UK2I2Cl4 (#12) / r2SCAN+U shifted to the HSE06 gap / b-axis refractive index at 589 nm: 1.75 / principal refractive index at 589 nm (axis inclined 16° to c): 1.75 / n(589 nm) at 49° from the a axis: 1.83
CsK3Tl2Cl6 (C2/m) / r2SCAN+rVV10 / electron effective mass m*: 1.10 mₑ
Zn3NbHf2 (#123) / r2SCAN / electron occupation of the 5d subshell per hafnium atom: 3.5 / DOS-weighted average of E − EF over occupied Hf 5d states: -2.09 eV / electron occupation of the 4d subshell per niobium atom: 4.8 / DOS-weighted average of E − EF over occupied Nb 4d states: -1.98 eV / electron occupation of the 3d subshell per zinc atom: 9.9 / DOS-weighted average of E − EF over occupied Zn 3d states: -7.48 eV
Cr2AlMnSe6 (#146) / r2SCAN / V/N: 20.5 Å³ per atom
HfNd2S5 (#62) / HSE06 (remark: 4f levels left out) / computed smallest direct gap: 1.81 eV / computed electronic band gap Eg with SOC included: 1.78 eV / computed Eg^dir (with SOC): 1.78 eV
Ga4Pt3PdCa2 (#115) / r2SCAN / imaginary dielectric function ε2 (interband only) at 3 eV: 6.4 / imaginary dielectric function ε2 (interband only) at 5 eV: 5.8
Hf2TaN4 (Fd-3m) / r2SCAN / average QTAIM atomic volume of Hf: 10.6 Å3 / average QTAIM atomic volume of Ta: 12.4 Å3 / average QTAIM atomic volume of N: 13.9 Å3
Co4YBaP4 (#123) / r2SCAN / bulk modulus B: 105 GPa
Ga2AgRbBr8 (#147) / r2SCAN+rVV10 / electron occupation of the 4p subshell per gallium atom: 1.6 / electron occupation of the 4p subshell per bromine atom: 5.4 / normalized first moment of the occupied Br 4p projected density of states about the VBM: -2.02 eV
ilmenite-type CuVO3 (R-3) / r2SCAN / valence-band hole effective mass within the ab plane: 4.2 mₑ / effective mass of holes in the c direction: 4.9 mₑ
Zn17Sr2 (#166) / r2SCAN / spectral reflectance R(λ) at 450 nm: 72 % / spectral reflectance R(λ) at 550 nm: 71 % / spectral reflectance R(λ) at 633 nm: 69 % / spectral reflectance R(λ) at 650 nm: 68 %
Ba2TiSeS3 (Immm) / r2SCAN+rVV10 / lightness (L*): 70 / redness (a*): -3 / b* (CIELAB color): 12 / C*: 12